Relaxed structures from a DFT study of the reaction TiCl4* → TiCl3* + Cl* on Al-terminated Al3Ti(110) precovered with 5.7 C2H5 per nm²

They can include metastable forms and reference structures, such as a clean host or a free molecule. Learned potentials proposed many of the starting structures, and made any amorphous part.

A slab (Al66C16H40Ti18), relaxed in rev-vdW-DF2 with the first 48 atoms held:
140
Lattice="10.842 0 0 -2.7105 12.9145 0 0 0 27.5" pbc="T T F"
Al 1.355 2.152 6
Al 4.066 2.152 6
Al 6.776 2.152 6
Al 9.487 2.152 6
Al -1.355 6.457 6
Al 1.355 6.457 6
Al 4.066 6.457 6
Al 6.776 6.457 6
Al -1.355 10.762 6
Al 1.355 10.762 6
Al 4.066 10.762 6
Al 6.776 10.762 6
Al 0 0 7.355
Ti 2.711 0 7.355
Al 5.421 0 7.355
Ti 8.132 0 7.355
Ti 0 4.305 7.355
Al 2.71 4.305 7.355
Ti 5.421 4.305 7.355
Al 8.132 4.305 7.355
Al 0 8.61 7.355
Ti 2.711 8.61 7.355
Al 5.421 8.61 7.355
Ti 8.131 8.61 7.355
Al 1.355 2.152 8.71
Al 4.066 2.152 8.71
Al 6.776 2.152 8.71
Al 9.487 2.152 8.71
Al -1.355 6.457 8.71
Al 1.355 6.457 8.71
Al 4.066 6.457 8.71
Al 6.776 6.457 8.71
Al -1.355 10.762 8.71
Al 1.355 10.762 8.71
Al 4.066 10.762 8.71
Al 6.776 10.762 8.71
Ti 0 0 10.066
Al 2.711 0 10.066
Ti 5.421 0 10.066
Al 8.132 0 10.066
Al 0 4.305 10.066
Ti 2.71 4.305 10.066
Al 5.421 4.305 10.066
Ti 8.132 4.305 10.066
Ti 0 8.61 10.066
Al 2.711 8.61 10.066
Ti 5.421 8.61 10.066
Al 8.131 8.61 10.066
Al -1.35 6.461 11.335
Al 1.348 6.467 11.34
Al 6.759 10.751 11.341
Al 1.379 2.163 11.356
Al 4.05 2.163 11.369
Al 9.503 2.163 11.445
Al 4.061 6.457 11.44
Al 4.094 10.75 11.369
Al -1.37 10.773 11.439
Al 1.368 10.763 11.44
Al 6.768 2.139 11.451
Al 6.792 6.429 11.452
Ti 8.146 0.054 12.722
Ti 0.019 4.337 12.722
Ti 5.413 4.292 12.745
Ti 2.717 8.605 12.73
Ti 8.129 8.602 12.73
Ti 0.006 12.867 12.743
Al 2.721 4.385 12.874
Al 0.005 0.015 13.038
Al 8.128 4.224 12.995
Al 5.42 8.453 12.955
Al -0.003 8.753 12.959
Al 2.716 12.902 12.98
Al -1.33 6.48 13.933
Al 1.319 6.494 13.948
Al 6.752 10.717 13.95
Al 1.404 2.198 13.976
Al 4.026 2.228 14
Al 4.133 10.744 14.003
Al 6.709 2.136 14.345
Al 9.55 2.19 14.306
Al 4.032 6.379 14.334
Al 6.814 6.398 14.282
Al -1.391 10.802 14.315
Al 1.4 10.79 14.308
C 2.707 2.242 15.765
C 5.402 10.883 15.759
H 5.89 0.392 15.911
H 6.374 11.417 15.899
H 1.774 2.768 16.07
H 3.45 3.009 16.061
H 2.431 9.318 16.067
H 4.726 11.694 16.094
C 6.563 1.226 16.186
H 5.718 8.769 16.215
C 1.634 10.066 16.211
H 2.156 0.192 16.26
H 7.55 0.762 16.337
C 9.727 2.477 16.322
C 7.197 6.241 16.28
C 3.663 6.617 16.336
H 8.009 8.844 16.287
C -1.66 10.685 16.336
H 3.877 0.521 16.412
H -0.391 3.306 16.436
H 7.209 4.077 16.4
H 3.185 7.607 16.383
H 0.727 9.465 16.389
H 1.851 5.37 16.535
H 8.283 6.358 16.451
C 2.881 0.955 16.57
H -1.13 8.58 16.639
H 8.361 11.373 16.608
H 8.769 2.883 16.682
C 5.335 9.678 16.699
H 0.217 0.8 16.816
H 5.637 4.787 16.758
H 6.734 7.103 16.788
C 8.87 9.27 16.821
H -0.769 11.078 16.848
C 6.72 4.933 16.888
H 4.626 6.723 16.858
H 4.3 9.472 16.998
C 2.785 5.607 17.077
H 9.364 0.501 17.2
C 10.142 1.282 17.184
H 3.31 4.653 17.241
H 2.823 11.576 17.288
H 5.212 2.485 17.396
C 1.949 10.921 17.439
C 6.101 1.845 17.506
H 5.922 9.845 17.616
H 2.758 1.129 17.652
H 1.109 11.573 17.716
H 8.646 9.232 17.902
H 6.886 2.464 17.96
H 6.94 4.864 17.969
H 2.489 5.982 18.072
H 5.846 1.06 18.24
H 10.324 1.571 18.234
H 2.167 10.291 18.32
